First-principles data

| crystal | symmetry | system | method | remark | net spin magnetic moment per cell [μ_B] | maximum site-projected spin moment [μ_B] |
|---|---|---|---|---|---|---|
| Ge1 Na2 Se3 | P21/c | Se-site P (P_{Se}) (site 2 of 3), 1 in 12 | LDA | - | 1 | 0.297 |
| cubic perovskite KVF3 | - | K-site Ba (Ba_{K}), 1 in 8 | LDA | not the ground state | 24.93 | 2.444 |
| Cd1 I4 Pb1 | C2/m | Cd-site In (In_{Cd}), 1 in 6 | rVV10 | doubtful | 0.498 | 0.146 |
| Al5 As2 In3 P6 | Pm | In-site Hg (Hg_{In}) (site 2 of 3), 1 in 6 | r2SCAN+rVV10 | doubtful | 0.226 | 0.049 |